1. CuZnSiP5 in I-4, #82: DD-r2SCANH with spin-orbit coupling calculated bandgap 1.29 eV
2. Sn3O4 in P21/c, #14: r2SCAN+rVV10 shear modulus G 35 GPa, Young modulus 82 GPa
3. SrReO4 in I41/a, #88: r2SCAN maximum magnetic moment on an individual atom 0.32 μB, μ_0M_s 0.00 T, energy of the lowest non-ferromagnetic order relative to the ferromagnetic state -3 meV per magnetic atom
4. NaFe12Sb6 in P-31m: r2SCAN formation energy per atom 0.00 eV per atom
5. Co2WGa in Fm-3m, #225: r2SCAN maximum magnetic moment on an individual atom 1.36 μB, μ_0M_s 0.69 T, abs((N_↑ − N_↓)/(N_↑ + N_↓)) at E_F 91 %, energy of the lowest non-ferromagnetic order relative to the ferromagnetic state 93 meV per magnetic atom
6. Mn3CoAs4 in P-3m1, (10-11) surface: r2SCAN surface energy per unit area 0.96 J m-2
7. Sc5As4Se in R3m: r2SCAN formation energy per atom -1.65 eV per atom
8. SrCa3CdO5 in Immm, #71: r2SCAN shear modulus G 59 GPa, Young modulus 147 GPa